Simulation summary

Task: estimate the PBE result for NiAs-type AlAs (11-20) (7.5 Å thick film) (remark: doubtful: it includes the strain energy of another functional's geometry).
Answer: surface energy 0.35 J/m²

Q: What does RPBE give for AlInO3 (R3c, #161)?
A: The mean electron effective mass is 0.28 electron masses.

Q: What does WC give for V_Ba (q = 0) in TiBaO3 (Pm, #6) (biaxial ε∥ = -1% on (001), 30 atoms/cell) (remark: doubtful: the moment doesn't fit the electron count, so bands are partly filled on this k-mesh)?
A: The net spin moment of the cell is 1.468 μB and the largest spin moment on one atom is 0.177 μB.

Task: estimate the LDA result for Ba3Pb7Ge2 (C2/m) (remark: doubtful).
Answer: density of states within about 0.4 eV of the Fermi level 0.478 states/eV per atom

Q: What does PBEsol give for the (010) surface of W3Mo (Cmmm) (4.5 Å film)?
A: The surface energy is 3.32 J/m².

Task: estimate the PBE result for Sb_Te (q = 0) (site 1 of 6) in a sheet of Bi3SbTe6 (20-site supercell, all Δμ = 0 relative to the elemental phases).
Answer: formation energy 1.22 eV

Task: estimate the r2SCAN result for Cd_i (q = 0) in hexagonal CdTe (36-atom simulation cell).
Answer: largest shift of a host atom 0.125 Å

Task: estimate the PBE result for Ge_Si in Ru2LaSi2 (I4/mmm, #139) (sublattice concentration 1/10) (remark: doubtful: it includes the strain energy of another functional's geometry).
Answer: substitution energy 0.57 eV